Calculations on an O vacancy with added 2 H near the interface of amorphous Al2O3 on SnO(001) (2.7 Å into the SnO from interface 1) with r2SCAN+rVV10 (remark: one site in one model; includes a wider rearrangement of the stack; a lower state of another sort isn't counted; the passivant doesn't stay bonded at the defect; not checked against measurements) yield a total binding energy with respect to 2 isolated H atoms (positive = stable), with the charge state held at +2 of 4.26 eV, a binding energy relative to 2 free H atoms (positive if bound), Fermi level at the VBM of SnO of 4.57 eV, a dissociation energy into 2 free H atoms, Fermi level at midgap of SnO of 4.57 eV and an energy gained on binding 2 isolated hydrogen atoms, Fermi level at the CBM of SnO of 4.57 eV.

Calculations on a complex of one oxygen vacancy and 2 hydrogen atoms near the interface of Si4O5N2 on Si(001) (4.7 Å into the amorphous Si4O5N2 from interface 1) with HSE06 (remark: one site in one model; the defect moves or rebonds away from this site; its rebonding leaves an atom further out short of a bond; its depth differs with its charge; not checked against measurements) yield a binding energy relative to 2 free H atoms (positive if bound), Fermi level at the VBM of Si of 6.78 eV.

With r2SCAN, we obtain for V_O + 2 H near the a-HfO2/a-SiO2 interface (0.8 Å into the amorphous SiO2 from interface 1) (remark: one site in one model; a nearby site is lower; a lower state of another sort isn't counted; not checked against measurements) a total binding energy with respect to 2 isolated H atoms (positive = stable), with the charge state held at +2 of 6.34 eV.

With HISS, we obtain for a Ga vacancy with added 2 H near the interface of Al2O3 on GaN(0001) (0.8 Å into the GaN from interface 1, the Ga face, (0001), of GaN against Al2O3) (remark: one site in one model; the defect moves or rebonds away from this site; includes a wider rearrangement of the stack; not checked against measurements) a total binding energy with respect to 2 isolated H atoms (positive = stable), with the charge state held at +4 of 7.76 eV, a total binding energy with respect to 2 isolated H atoms (positive = stable), with the charge state held at +3 of 7.53 eV, a total binding energy with respect to 2 isolated H atoms (positive = stable), with the charge state held at +2 of 7.88 eV and a binding energy relative to 2 free H atoms (positive if bound), Fermi level at the VBM of GaN of 8.57 eV.

Calculations on V_O + 2 H near the a-HfO2/a-Al2O3 interface (0.1 Å into the amorphous Al2O3 from interface 1) with r2SCAN (remark: one site in one model; the defect moves or rebonds away from this site; a lower structure may be missing; a nearby site is lower; a lower state of another sort isn't counted; not checked against measurements) yield a total binding energy with respect to 2 isolated H atoms (positive = stable), with the charge state held at +2 of 3.39 eV.